First-principles data

## clean TiN(100), surface Ti atom (bonded to 5 N, and to C of the adsorbate; level with the adsorbate-free surface's top heavy atom; one of 2 alike) beside intact adsorbed thiophene, surface concentration Γ = 0.86 nm⁻²
r2SCAN ΔSCF on r2SCAN+rVV10 geometries results
remark: its lab check passed, but had no case like this; its calibration, in a metal, may not carry over
EB(Ti 2p3/2) (EF = 0, calibrated to one experimental line): 455.02 eV